Calculated properties

With PBEsol, we obtain for Ni2CuSi in I4/mmm, No. 139 an elastic Debye temperature of 439.9 K.
With mBEEF, we obtain for ZrVI6 in P-31m, No. 162 (remark: not the ground state) a net moment of 0.38 μB/atom.
With PBEsol, we obtain for Al4CN2O in I-42m, No. 121 (3 GPa) a calculated smallest direct gap of 2.396 eV.
Calculations on sodium antimonite in C2/c, No. 15 with PBEsol (remark: doubtful) yield a mean electronic relative permittivity of 4.663 and a long-wavelength refractive index (mean over directions) of 2.159.
With vdW-DF-C09, we obtain for CsLaS2 in R3m, No. 160 a volume of 31.6 Å³/atom.
With PBEsol, we obtain for Mg2GaSi in Amm2, No. 38 (-0.75% strain applied along the [100] axis) a volume of 19.0 Å³/atom.
Calculations on Zr3RuAl3Sn2 in P-62m, No. 189 with rev-vdW-DF2 yield a calculated band gap of 0.00 eV.
Calculations on TiHf2B6 in P6/mmm with PBEsol yield an energy of formation of -1.07 eV/atom.
Calculations on diamond (carbon) (-2.4% strain applied along the [111] axis) with LDA yield an energy relative to the unstrained cell of 14.78 meV/atom and a uniaxial stress, positive in tension of -32.35 GPa.
Calculations on Mn4AlIn3 in I4/mmm, No. 139 with PBEsol yield a net moment of 1.32 μB/atom.
Calculations on Rb2HgF5 in P4/mmm, No. 123 with HSE06 yield an energy of formation of -1.94 eV/atom.
Calculations on LaInCN2O2 in P3m1, No. 156 with PBEsol (remark: doubtful) yield a hole mass (harmonic mean over directions) of 1.637 m_e.